{"compound": "La2Pd5Ge2", "space_group": "P4/mmm", "system": "neutral Ge antisite on the Pd site (Ge(Pd)) (14-fold site), 36-atom supercell, referenced to the pure elements", "method": "PBEsol", "formation energy [eV]": 0.72}
{"compound": "Zr3CuAl3Si2", "space_group": "P31m", "system": "neutral Zr-on-Cu antisite, 54-atom cell, from the pure elements", "method": "PBEsol", "formation energy [eV]": 3.28}
{"compound": "RbLi2YCl6", "space_group": "R-3", "system": "neutral Y self-interstitial (Y(i)), periodic cell with 40 atoms", "method": "r2SCAN", "net spin moment of the cell [μB]": 1, "largest spin moment on one atom [μB]": 0.292}
{"compound": "ScAuGa", "space_group": "P63/mmc", "system": "(11-20) slab, film thickness 8.8 Å", "method": "PBEsol", "surface energy [J/m²]": 1.62}
{"compound": "BaNi3Zn2", "space_group": "P6/mmm", "system": "neutral Zn vacancy defect (Vac(Zn)), periodic cell with 36 atoms", "method": "LDA", "density of states within about 0.4 eV of the Fermi level [states/eV per atom]": 0.570}
{"compound": "CaSb2F12", "space_group": "C2", "method": "HISS", "calculated widest gap near the Fermi level [eV]": 7.803, "calculated gap between filled and empty levels [eV]": 7.803}
{"compound": "ZrNb2VN4", "space_group": "Pmm2", "system": "W substituting for Nb (site 1 of 2), 1 in 8", "method": "AM05", "density of states within about 0.4 eV of the Fermi level [states/eV per atom]": 0.392}
{"compound": "Rh2Cu", "space_group": "P-3m1", "system": "neutral Cu-on-Rh antisite, 27-atom cell", "method": "HSE12s", "density of states within about 0.4 eV of the Fermi level [states/eV per atom]": 0.729}
{"compound": "B2 ScIr", "system": "(110) slab, film thickness 13.5 Å", "method": "HSE06", "remark": "doubtful: it includes the strain energy of another functional's geometry", "surface energy [J/m²]": 2.15}
{"compound": "TiTaB3", "space_group": "Cmcm", "method": "r2SCAN", "volume [Å³ per atom]": 9.6}
{"compound": "ordered Mo2As2.5P0.5", "space_group": "Cm", "method": "PBEsol", "volume [Å³ per atom]": 16.5}
{"compound": "Ce2Si7", "space_group": "Cmmm", "system": "In substituting for Si (4-fold site), 1 in 28", "method": "HSE06", "density of states within about 0.4 eV of the Fermi level [states/eV per atom]": 0.564}
{"compound": "ZrPtSe4", "space_group": "C2/m", "system": "2D sheet, 2-layer slab", "method": "rVV10", "cleavage energy [J/m²]": 0.40}
{"compound": "wurtz-kesterite Li2CoSnS4", "system": "Na on the Li site (Na(Li)) (site 2 of 2), substitution level 1/8", "method": "PBEsol", "net spin moment of the cell [μB]": 12, "largest spin moment on one atom [μB]": 2.136}
{"compound": "TiPt6Sn", "space_group": "P4/mmm", "system": "Al on the Sn site (Al(Sn)), substitution level 1/4", "method": "HSE06", "density of states within about 0.4 eV of the Fermi level [states/eV per atom]": 0.289}
{"compound": "BaCoSe2O8", "space_group": "C2/m", "method": "HSE06", "net magnetic moment [μB per atom]": 0.25}
{"compound": "GaAl3N2SbAs", "space_group": "Cm", "method": "HSE06", "calculated band gap [eV]": 0.00}
{"compound": "InGaAlSb3", "space_group": "Pm", "system": "neutral In vacancy defect (Vac(In)) (site 2 of 2), 48-atom supercell, referenced to the pure elements", "method": "MS-B86bl", "remark": "doubtful: it includes the strain energy of another functional's geometry", "formation energy [eV]": 1.64}
{"compound": "Eu2PI", "space_group": "R-3m", "system": "neutral I vacancy defect (Vac(I)), periodic cell with 28 atoms", "method": "PBEsol", "spin polarisation near the Fermi level [%]": 97.27, "net spin moment of the cell [μB]": 98.81, "largest spin moment on one atom [μB]": 6.798}
{"compound": "Sn11Si", "space_group": "C2", "method": "SCAN0", "onset of strong absorption (10 per μm) [eV]": 1.428, "reflectance at 589 nm [%]": 58.48, "refractive index at 589 nm": 6.311, "extinction coefficient at 589 nm": 2.712, "refractive index at 193 nm": 0.797, "extinction coefficient at 193 nm": 2.557}
{"compound": "TaIrO4", "space_group": "C2/m", "system": "(100) surface, 17.8 Å film", "method": "r²SCAN+D3(BJ)-ATM", "surface energy [J/m²]": 1.78}
{"compound": "Hf3Si2", "space_group": "P4/mbm", "system": "(101) slab, film thickness 9.6 Å", "method": "PBEsol", "density of states within about 0.2 eV of the Fermi level [states/eV per atom]": 0.809}
{"compound": "TiRh3In2", "space_group": "P4/mmm", "system": "Nb substituting for Ti, 1 in 4", "method": "SCAN+rVV10", "density of states within about 0.4 eV of the Fermi level [states/eV per atom]": 0.557}
{"compound": "LiMnAs", "space_group": "P4/nmm", "system": "neutral As antisite on the Mn site (As(Mn)), periodic cell with 24 atoms", "method": "LDA", "density of states within about 0.4 eV of the Fermi level [states/eV per atom]": 0.338, "spin polarisation near the Fermi level [%]": -25.05, "net spin moment of the cell [μB]": 4.167, "largest spin moment on one atom [μB]": 3.341}